DFT results

DFT (LDA) predicts that B27 iron monoboride (ferromagnetically ordered) has a magnetic moment per atom of 0.54 μB/atom. Measurements on FeB (Pnma) find a saturation moment per atom of 0.56 μB (extrapolated to 0 K).
SevenNet-l3i5 (machine-learned potential) gives a sheet of Hf2ZrTi2S10 (-1% uniaxial strain in its plane, at right angles to a shortest lattice vector) an E(ε) − E(0) of 0.752 meV per atom and a σ_2D (uniaxial, tensile positive) of -0.660 N/m.